compound & space group & case & functional & remark & result \\
\hline
alpha-GeTe & R3m, no. 160 & -1.5% biaxial strain in the (0001) plane & PET-OMat-S (machine-learned potential) & - & strain energy 2.465 meV per atom; mean in-plane stress σ∥ (positive = tensile) -0.926 GPa \\
α-Ta2C & P-3m1 & +2% biaxial strain in the (0001) plane & PET-OMat-S (machine-learned potential) & - & strain energy 14.83 meV per atom; mean in-plane stress σ∥ (positive = tensile) 8.245 GPa \\
Ga2AlAsSb2 & Imm2 & -2% biaxial strain in the (001) plane & PBE & - & strain energy 6.530 meV per atom; mean in-plane stress σ∥ (positive = tensile) -1.857 GPa \\
Al5InSb6 & P31m & -2% biaxial strain in the (0001) plane & LDA & - & strain energy 9.120 meV per atom; mean in-plane stress σ∥ (positive = tensile) -2.529 GPa \\
PbSc2B2O7 & R32 & +2% uniaxial strain along [0001] & PBE & - & strain energy 1.319 meV per atom; uniaxial tensile stress (negative in compression) 1.305 GPa \\
monoclinic ordered Ga0.25Al0.75P0.5As0.5 & Pm, no. 6 & +2% biaxial strain in the (001) plane & PET-OMat-S (machine-learned potential) & - & strain energy 8.362 meV per atom; mean in-plane stress σ∥ (positive = tensile) 2.970 GPa \\
orthorhombic Ta2O5 & Cmmm, no. 65 & +2% uniaxial strain along [010], other dimensions held & PET-OMAD-S (machine-learned potential) & - & strain energy 6.202 meV per atom; uniaxial tensile stress (negative in compression) 7.066 GPa \\
tetragonal BaSrTiRuO6 & P4mm, no. 99 & -1.5% biaxial strain in the (110) plane & CHGNet 0.3.0 (machine-learned potential) & - & strain energy 4.832 meV per atom; mean in-plane stress σ∥ (positive = tensile) -4.149 GPa \\
hexagonal Zn2InAlO5 & P6_3/mmc, no. 194 & +2% biaxial strain in the (0001) plane & MACE-MPA-0 (machine-learned potential) & - & strain energy 6.678 meV per atom; mean in-plane stress σ∥ (positive = tensile) 4.335 GPa \\
Cu2CoSnS4 & Fmm2 & +3% uniaxial strain along [001], other dimensions held & SevenNet-0 (machine-learned potential) & - & strain energy 4.202 meV per atom; uniaxial tensile stress (negative in compression) 2.271 GPa \\
GeSi7 & C2/m & -1.5% biaxial strain in the (010) plane & PBEsol & - & strain energy 5.841 meV per atom; mean in-plane stress σ∥ (positive = tensile) -3.072 GPa \\
monoclinic SrC2N2Se2 & C2/c, no. 15 & -3.6% uniaxial strain along [001] & PET-MAD-S 1.6 (machine-learned potential) & - & strain energy 3.262 meV per atom; uniaxial tensile stress (negative in compression) -1.494 GPa \\
trigonal GeSn5 & P3m1, no. 156 & -4.5% uniaxial strain along [0001] & PET-OMAD-S (machine-learned potential) & - & strain energy 12.42 meV per atom; uniaxial tensile stress (negative in compression) -2.586 GPa \\
orthorhombic ZnSiO3 & Imm2, no. 44 & +1.2% uniaxial strain along [100] & rigid-ion Morse (force field) & - & strain energy 1.121 meV per atom; uniaxial tensile stress (negative in compression) 3.233 GPa \\
orthorhombic ordered SnW0.5Mo0.5S4 & Pmm2, no. 25 & -3% biaxial strain in the (100) plane & r2SCAN+rVV10 & doubtful: it includes the strain energy of another functional's geometry & strain energy -3.607 meV per atom \\
tetragonal MoCrNi2 & P4/mmm, no. 123 & +2.4% biaxial strain in the (001) plane & PET-MAD-S 1.6 (machine-learned potential) & - & strain energy 14.67 meV per atom; mean in-plane stress σ∥ (positive = tensile) 7.345 GPa \\
monoclinic CoPdSi2 & P2_1, no. 4 & -1.5% uniaxial strain along [010] & PET-OMat-S (machine-learned potential) & - & strain energy 1.085 meV per atom; uniaxial tensile stress (negative in compression) -1.976 GPa \\
rhombohedral ordered Al0.5In0.5P0.5As0.5 & R3m, no. 160 & +1.6% biaxial strain in the (11-20) plane & LDA & doubtful: it includes the strain energy of another functional's geometry & strain energy 18.84 meV per atom \\
HfMoS4 & - & two-dimensional (2D) nanosheet, +2.25% biaxial strain in its plane & MACE-MPA-0 (machine-learned potential) & - & strain energy 12.53 meV per atom; average in-plane stress (tensile positive) 2.649 N/m \\
monoclinic KFeTe2 & C2/c, no. 15 & -1.5% biaxial strain in the (010) plane & HSE06 & doubtful: it includes the strain energy of another functional's geometry & strain energy 8.847 meV per atom \\
trigonal Al3AsSb2 & P3m1, no. 156 & -3% biaxial strain in the (11-20) plane & PBEsol & doubtful: it includes the strain energy of another functional's geometry & strain energy 4.577 meV per atom \\
trigonal Si3CSn2 & P3m1, no. 156 & +4.5% biaxial strain in the (0001) plane & SCAN & - & strain energy 45.47 meV per atom; mean in-plane stress σ∥ (positive = tensile) 7.100 GPa \\
Pt3SeS5 & - & two-dimensional (2D) nanosheet, +2.25% biaxial strain in its plane & PBEsol & - & strain energy 11.63 meV per atom; average in-plane stress (tensile positive) 2.324 N/m \\
cuprite (Cu2O) & - & +1.5% biaxial strain in the (001) plane, other dimensions held & PBEsol & - & strain energy 4.172 meV per atom; mean in-plane stress σ∥ (positive = tensile) 3.714 GPa \\
rhombohedral ordered ZnS0.5Te0.5 & R3m, no. 160 & +1.5% uniaxial strain along [0001] & PBEsol & - & strain energy 1.603 meV per atom; uniaxial tensile stress (negative in compression) 1.422 GPa \\
cubic RhAl3 & Pm-3m, no. 221 & +2% uniaxial strain along [111], other dimensions held & PET-OMat-S (machine-learned potential) & - & strain energy 3.462 meV per atom; uniaxial tensile stress (negative in compression) 3.646 GPa \\
moganite (SiO2) & - & +1% uniaxial strain along [001] & PBEsol & - & strain energy -0.003 meV per atom; uniaxial tensile stress (negative in compression) 0.517 GPa \\
M'-YTaO4 & - & -2.25% biaxial strain in the (001) plane, other dimensions held & MACE-MPA-0 (machine-learned potential) & - & strain energy 12.41 meV per atom; mean in-plane stress σ∥ (positive = tensile) -7.509 GPa \\
tetragonal LaNi2P2 & I4/mmm, no. 139 & +3.6% shear strain between [110] and [001] & MACE-MPA-0 (machine-learned potential) & - & strain energy 5.097 meV per atom; shear stress σs 2.977 GPa \\
trigonal Al2GaP2As & P3m1, no. 156 & +1% uniaxial strain along [11-20] & PBE & - & strain energy 0.771 meV per atom; uniaxial tensile stress (negative in compression) 1.175 GPa \\
ZrS2 & - & sheet, +1.5% uniaxial strain along a shortest lattice vector & PET-MAD-S 1.6 (machine-learned potential) & - & strain energy 1.935 meV per atom; uniaxial stress (tension positive) 1.056 N/m \\
tetragonal Ba2SrSn3O9 & P4/mmm, no. 123 & -1.5% biaxial strain in the (001) plane & PBEsol & - & strain energy 7.069 meV per atom; mean in-plane stress σ∥ (positive = tensile) -5.337 GPa \\